Computed values

- tetragonal LaZn$_2$Ga$_2$ in I4/mmm: r²SCAN D$_{calc}$ 6.97 g/cm^3, formation energy ΔE$_{cp}$ relative to the most competing phases -25 meV atom⁻¹, E$_{coh}$ 3.10 eV per atom, total DOS at the Fermi energy 0.27 per eV per atom
- cubic CsW$_2$O$_6$ in Fd-3m: r2SCAN+rVV10 D$_{calc}$ 7.25 g/cm^3, formation energy ΔE$_{cp}$ relative to the most competing phases 27 meV atom⁻¹, E$_{coh}$ 6.23 eV per atom, total DOS at the Fermi energy 0.50 per eV per atom
- cubic YbSe$_2$ in Pa-3: r²SCAN D$_{calc}$ 6.72 g/cm^3, formation energy ΔE$_{cp}$ relative to the most competing phases 154 meV atom⁻¹, E$_{coh}$ 3.81 eV per atom
- monoclinic Ag$_3$Ru$_4$Te$_9$Br in P2$_1$: r2SCAN+rVV10 D$_{calc}$ 8.19 g/cm^3, formation energy ΔE$_{cp}$ relative to the most competing phases 58 meV atom⁻¹, E$_{coh}$ 3.85 eV per atom, total DOS at the Fermi energy 0.02 per eV per atom
- PbGeTeS in R3m: r2SCAN+rVV10 D$_{calc}$ 6.71 g/cm^3, formation energy ΔE$_{cp}$ relative to the most competing phases 95 meV atom⁻¹, E$_{coh}$ 3.47 eV per atom
- RuRh3In4 in Cmmm: r2SCAN+rVV10 D$_{calc}$ 11.13 g/cm^3, formation energy ΔE$_{cp}$ relative to the most competing phases 7 meV atom⁻¹, E$_{coh}$ 4.78 eV per atom, total DOS at the Fermi energy 0.19 per eV per atom
- triclinic CaMg$_3$Al$_2$Te$_7$ in P1: r²SCAN D$_{calc}$ 3.86 g/cm^3, E$_{coh}$ 3.27 eV per atom
- orthorhombic CoNi$_2$Ga$_2$Ge in Cmmm: r²SCAN D$_{calc}$ 7.83 g/cm^3, formation energy ΔE$_{cp}$ relative to the most competing phases 14 meV atom⁻¹, E$_{coh}$ 4.22 eV per atom, total DOS at the Fermi energy 0.34 per eV per atom
- H2Se4O9 in P-1: r2SCAN+rVV10 D$_{calc}$ 3.72 g/cm^3, formation energy ΔE$_{cp}$ relative to the most competing phases 25 meV atom⁻¹, E$_{coh}$ 3.51 eV per atom
- tetragonal Nb$_6$Bi in P4/nmm: r²SCAN D$_{calc}$ 9.07 g/cm^3, formation energy ΔE$_{cp}$ relative to the most competing phases 26 meV atom⁻¹, E$_{coh}$ 5.84 eV per atom, total DOS at the Fermi energy 1.12 per eV per atom
- WGe2 in I4/mmm: r²SCAN D$_{calc}$ 12.10 g/cm^3, formation energy ΔE$_{cp}$ relative to the most competing phases 129 meV atom⁻¹, E$_{coh}$ 5.11 eV per atom, total DOS at the Fermi energy 0.20 per eV per atom; vs expt.: density = 12.1 g/cm³ (MoSi2 type, X-ray density, Ge-rich limit of homogeneity range, X-ray powder diffraction)
- cubic Sr$_7$LaO$_8$ in Fm-3m: r2SCAN+rVV10 D$_{calc}$ 5.40 g/cm^3, formation energy ΔE$_{cp}$ relative to the most competing phases 30 meV atom⁻¹, E$_{coh}$ 5.57 eV per atom, total DOS at the Fermi energy 0.16 per eV per atom
- orthorhombic Sc$_3$TiB$_8$ in Fmmm: r²SCAN D$_{calc}$ 3.86 g/cm^3, formation energy ΔE$_{cp}$ relative to the most competing phases 17 meV atom⁻¹, E$_{coh}$ 6.46 eV per atom, total DOS at the Fermi energy 0.27 per eV per atom
- Ru2ZnB2 in Cmmm: r²SCAN D$_{calc}$ 9.16 g/cm^3, formation energy ΔE$_{cp}$ relative to the most competing phases 93 meV atom⁻¹, E$_{coh}$ 5.51 eV per atom, total DOS at the Fermi energy 0.36 per eV per atom
- trigonal Sc$_2$Ge$_2$SeS$_4$ in P-3m1: r²SCAN D$_{calc}$ 3.75 g/cm^3, formation energy ΔE$_{cp}$ relative to the most competing phases 134 meV atom⁻¹, E$_{coh}$ 4.56 eV per atom
- orthorhombic gallium monoxide in Imm2: r²SCAN D$_{calc}$ 4.65 g/cm^3, E$_{coh}$ 4.57 eV per atom
- hexagonal Mn$_2$W$_3$O$_8$ in P6$_3$mc: r2SCAN+U D$_{calc}$ 8.64 g/cm^3, formation energy ΔE$_{cp}$ relative to the most competing phases 92 meV atom⁻¹
- hexagonal Ti$_5$Ge$_3$ in P6$_3$/mcm: r²SCAN D$_{calc}$ 5.92 g/cm^3, E$_{coh}$ 5.12 eV per atom, total DOS at the Fermi energy 0.55 per eV per atom
- tetragonal SrNi$_2$Sb$_4$ in I4/mmm: r²SCAN D$_{calc}$ 6.09 g/cm^3, formation energy ΔE$_{cp}$ relative to the most competing phases 238 meV atom⁻¹, E$_{coh}$ 3.30 eV per atom, total DOS at the Fermi energy 0.48 per eV per atom
- orthorhombic AlMoO$_4$ in Cmmm: r2SCAN+U D$_{calc}$ 5.17 g/cm^3
- trigonal Zn$_2$GaAl$_3$ in P-3m1: r²SCAN D$_{calc}$ 4.96 g/cm^3, formation energy ΔE$_{cp}$ relative to the most competing phases 46 meV atom⁻¹, E$_{coh}$ 2.71 eV per atom, total DOS at the Fermi energy 0.36 per eV per atom
- trigonal YBiTe in P3m1: r2SCAN+rVV10 D$_{calc}$ 6.95 g/cm^3, formation energy ΔE$_{cp}$ relative to the most competing phases 84 meV atom⁻¹, E$_{coh}$ 4.25 eV per atom, total DOS at the Fermi energy 0.23 per eV per atom
- BaTh2GeNb2O12 in #15: r²SCAN D$_{calc}$ 7.02 g/cm^3, formation energy ΔE$_{cp}$ relative to the most competing phases 44 meV atom⁻¹, E$_{coh}$ 6.82 eV per atom
- tetragonal Lu$_2$Mg$_3$Ti$_2$GeO$_{12}$ in I4$_1$/acd: r²SCAN D$_{calc}$ 5.71 g/cm^3, formation energy ΔE$_{cp}$ relative to the most competing phases 52 meV atom⁻¹, E$_{coh}$ 6.19 eV per atom
- BeAlTiO4 in Pnma: r2SCAN+U D$_{calc}$ 3.86 g/cm^3, formation energy ΔE$_{cp}$ relative to the most competing phases -6 meV atom⁻¹
- cubic TmIrTe in F-43m: r2SCAN+rVV10 D$_{calc}$ 12.21 g/cm^3, formation energy ΔE$_{cp}$ relative to the most competing phases 174 meV atom⁻¹, total DOS at the Fermi energy 0.02 per eV per atom
- tetragonal strontium diazenide in I4/mmm: r2SCAN+rVV10 D$_{calc}$ 4.21 g/cm^3, E$_{coh}$ 4.58 eV per atom, total DOS at the Fermi energy 0.057 per eV per atom
- WOF2 in I4/m: r2SCAN+U D$_{calc}$ 6.50 g/cm^3, formation energy ΔE$_{cp}$ relative to the most competing phases 34 meV atom⁻¹
- tetragonal Li$_4$MgZr$_{15}$N$_{20}$ in I4/m: r²SCAN D$_{calc}$ 6.10 g/cm^3, formation energy ΔE$_{cp}$ relative to the most competing phases 8 meV atom⁻¹, E$_{coh}$ 6.50 eV per atom, total DOS at the Fermi energy 0.17 per eV per atom
- hexagonal YAgO$_2$ in P6$_3$/mmc: r²SCAN D$_{calc}$ 5.76 g/cm^3, formation energy ΔE$_{cp}$ relative to the most competing phases -6 meV atom⁻¹, E$_{coh}$ 5.65 eV per atom
- Hf2Ir4InSn in P4/mmm: r²SCAN D$_{calc}$ 16.53 g/cm^3, formation energy ΔE$_{cp}$ relative to the most competing phases 126 meV atom⁻¹, E$_{coh}$ 6.51 eV per atom, total DOS at the Fermi energy 0.45 per eV per atom
- La2S3 in Pnma: r2SCAN+rVV10 D$_{calc}$ 4.98 g/cm^3, formation energy ΔE$_{cp}$ relative to the most competing phases -77 meV atom⁻¹, E$_{coh}$ 6.06 eV per atom; vs expt.: density = 4.9 g/cm³ (α, pycnometry); La2S3 (phase not stated): cohesive energy = 6.04 eV per atom (heats of formation)